First-principles data

r2SCAN meta-GGA gives the sodium aluminum fluoride NaAlF4 (Cmcm) a calculated direct band gap of 7.97 eV. r2SCAN+rVV10 gives PdP2O6 (Pmna) a calculated density of 3.74 g/cm³, an energy relative to competing phases of -34 meV/atom and a cohesive energy (E_coh) of 5.07 eV/atom. Our DFT code (r2SCAN) gives the 4H polytype of SiC containing 10^20.7 Al dopant atoms/cm³ after growth at 2000 °C in a 10^−1 bar hydrogen ambient with anion share 1 (remark: hydrogen from H2 or its compound with the anion, whichever gives it the lower chemical potential) a base-10 logarithm of the hole concentration per cm³ of 20.70, an acceptor ionisation energy of 0.160 eV and a chemical-potential supersaturation of 0.213 eV. VASP (PBEsol) predicts that Si with 1×10¹⁵ cm⁻³ Ga (remark: the next with an even envelope) has an energy separation to the next level of 0 meV. r2SCAN+rVV10 predicts that the silver lead selenide AgPb2Se6 (I4/mcm) has a calculated energy gap of 0.00 eV. r2SCAN meta-GGA gives the strontium tin selenide SrSnSe2 (Pmn21) a formation enthalpy of -1.38 eV/atom. DFT-LDA predicts that the erbium nickel arsenide ErNi2As2 (I4/mmm) has a calculated density of 9.71 g/cm³ and an electronic density of states at the Fermi level N(E_F) of 0.32 per eV per atom. r2SCAN meta-GGA predicts that the Ca-Y-Ni compound Ca3Y2Ni7 (P-3m1) has an atomic volume of 16.8 Å3/atom.